Calculated properties

| formula | space group | system | functional | EA [eV] |
|---|---|---|---|---|
| Ba2PI | R-3m, rhombohedral | (11-20)-oriented surface, 11.7 Å thick film | HSE06 hybrid DFT | 1.7 |
| K2TlBr3 | Immm, orthorhombic | (010)-oriented surface, 13.1 Å thick film | DFT (PBEsol) | 1.7 |
| CaTl2Br4 | C2/m | (100) surface, 12.2 Å film | sX-LDA | 2.9 |
| ordered Ga0.5Al0.5BP2 | Cm, monoclinic | (010)-oriented surface, 7.0 Å thick film | HSE06 hybrid DFT | 4.5 |
| CaMgSb2 | - | (100) slab, ~9 Å slab cut parallel to {100} of the tetragonal parent structure, with Zn occupying the outermost Mg sites | DFT (PBEsol) | 4.0 |
| Bi3InS6 | P2_1/m, monoclinic | (010)-oriented surface, 6.0 Å thick film | HSE06 hybrid DFT | 4.2 |
| GeSSe | P2_1/c, monoclinic | two-dimensional (2D) nanosheet, layer number N = 1 | rev-vdW-DF2 | 4.1 |
| InBiSe2 | R3m | (11-20) surface, 6.3 Å film | HSEsol | 3.7 |